Simulation summary

B3LYP-D4/C-PCM with 12 explicit outer waters run on dication [Sn(C₂H₃N₃)(H₂O)₃]²⁺ in water, seesaw, singlet, ligand bound by 1 ring N, protonated at ring N; ligand, in any protonation state: 1,2,4-triazole finished: Sn–N(ligand ring) bond length (mean) = 2.319 Å, d_avg(Sn–OH₂) = 2.395 Å, number of solute–H···OH₂ hydrogen bonds to the outer waters = 7, number of hydrogen bonds accepted from outer-sphere water molecules = 2